Computed values

According to revPBE, CoNi2Si6 (space group I4/mmm) (+2% uniaxial strain along [100]) has a V/N of 13 A^3/atom.

According to PBEsol, AlAsInSb (space group Pmm2) has a V/N of 28 A^3/atom.